Simulation summary

| Crystal | Symmetry | System | Functional | Electronic density of states near the Fermi level (within about 0.4 eV) [states/eV per atom] | Direction-averaged in-plane stress σ_ip (positive for tension) [GPa] |
|---|---|---|---|---|---|
| tetragonal Sc6CuAuIn4 | I4/mmm | -3% biaxial strain parallel to (001) | r2SCAN+D3(BJ)-ATM | 0.793 | -2.073 |